Calculated properties

AgCd2GaO4 in I-42m, (100) surface plane, 12.8 Å thin film / r2SCAN+D3(BJ) (remark: doubtful: it includes the strain energy of another functional's geometry) / specific surface energy: 1.39 J m⁻²
Y4ZnC2Bi in P-6m2, (11-20) surface plane, 3.6 Å thin film / r2SCAN / specific surface energy: 0.92 J m⁻²
Li6NCl3 in P-3m1, (11-20) surface plane, 5.4 Å thin film / HSE06 / specific surface energy: 0.41 J m⁻²
Sc5Ru4Ga in P4/mmm, (110) surface plane, 9.1 Å thin film / HSE06 (remark: doubtful: it includes the strain energy of another functional's geometry) / specific surface energy: 1.95 J m⁻²
Rb2TcCl2Br4 in I4/mmm, (101) surface plane, 11.7 Å thin film / LDA / specific surface energy: 0.20 J m⁻²
MoIr5Al4 in P4/mmm, (101) surface plane, 8.6 Å thin film / PBEsol / specific surface energy: 3.04 J m⁻²
Pd2Ni in I4/mmm, (001) surface, 10.9 Å film / r2SCAN (remark: doubtful: it includes the strain energy of another functional's geometry) / specific surface energy: 1.59 J m⁻²
Hg2NbF6 in P-31m, (10-10) surface, 13.0 Å film / HSE06 (remark: doubtful: it includes the strain energy of another functional's geometry) / specific surface energy: 0.08 J m⁻²
V4MoPt5 in P4/mmm, (110) surface plane, 7.6 Å thin film / HSE06 (remark: doubtful: it includes the strain energy of another functional's geometry) / specific surface energy: 2.88 J m⁻²
AuAg2Sn4 in C2/m, (001) surface, 5.5 Å film / PBEsol / specific surface energy: 0.57 J m⁻²
MgGaAs in C2, (001) surface plane, 15.0 Å thin film / MACE-MPA-0 (machine-learned potential) (remark: doubtful) / specific surface energy: 0.37 J m⁻²
CoAl in P213, (001) surface plane, 6.8 Å thin film / r2SCAN (remark: doubtful: it includes the strain energy of another functional's geometry) / specific surface energy: 2.10 J m⁻²
SnGeBi2Se5 in Cm, (010) surface, 11.6 Å film / HISS+SOC (remark: doubtful: it includes the strain energy of another functional's geometry) / specific surface energy: 0.06 J m⁻²
Pb2SnS3 in Imm2, (010) surface plane, 8.8 Å thin film / PET-OMat-S (machine-learned potential) / specific surface energy: 0.22 J m⁻²
La2Pd2O5 in P42/m, (110) surface plane, 9.4 Å thin film / PET-OMAD-S (machine-learned potential) / specific surface energy: 0.82 J m⁻²
Ba2CoN2 in C2/m, (010) surface plane, 11.2 Å thin film / PBEsol / specific surface energy: 0.57 J m⁻²
Ta2Nb2C3 in R-3m, (11-20) surface plane, 7.8 Å thin film / HSE06 (remark: doubtful: it includes the strain energy of another functional's geometry) / specific surface energy: 3.59 J m⁻²
Au3Sn2Bi in P21/m, (010) surface plane, 4.2 Å thin film / WC (remark: doubtful: it includes the strain energy of another functional's geometry) / specific surface energy: 0.71 J m⁻²
Sc3CuO in Cmcm, (110) surface, 6.3 Å film / r2SCAN / specific surface energy: 1.49 J m⁻²
ScAsS in P4/nmm, (100) surface, 10.9 Å film / LDA (remark: doubtful: it includes the strain energy of another functional's geometry) / specific surface energy: 0.97 J m⁻²
hexagonal VB2, (10-11) surface plane, 7.8 Å thin film / r2SCAN+D3(BJ)-ATM / specific surface energy: 2.49 J m⁻²
TlCdInBr6 in P312, (11-20) surface plane, 7.0 Å thin film / SG4 (remark: doubtful: it includes the strain energy of another functional's geometry) / specific surface energy: 0.07 J m⁻²
BaSrPtO3 in C2/m, (100) surface plane, 12.9 Å thin film / MACE-MPA-0 (machine-learned potential) / specific surface energy: 0.52 J m⁻²
MnIr2Al3 in P4/mmm, (110) surface plane, 8.3 Å thin film / r2SCAN+rVV10 / specific surface energy: 2.27 J m⁻²
In2Ga2STe5 in Cm, (010) surface plane, 8.3 Å thin film / HSE06 / specific surface energy: 0.21 J m⁻²
Tl2HgGeTe4 in I-42m, (100) surface plane, 4.2 Å thin film / r2SCAN / specific surface energy: 0.23 J m⁻²
RhBiSe in P213, (001) surface plane, 6.3 Å thin film / MACE-MPA-0 (machine-learned potential) / specific surface energy: 0.57 J m⁻²
KPtO6I in P312, (11-20) surface plane, 7.8 Å thin film / HSE06 / specific surface energy: 1.23 J m⁻²
Cs2CdGeTe4 in I-42m, (100) surface, 13.5 Å film / r2SCAN / specific surface energy: 0.19 J m⁻²
Mg2SeTe in P3m1, (11-20) surface plane, 6.6 Å thin film / r2SCAN / specific surface energy: 0.41 J m⁻²
NiCuTe in F-43m, (110) surface plane, 4.1 Å thin film / PBEsol / specific surface energy: 0.92 J m⁻²
TaIrZn2 in F-43m, (110) surface plane, 6.5 Å thin film / PET-MAD-S 1.6+D3(BJ) (machine-learned potential) / specific surface energy: 2.16 J m⁻²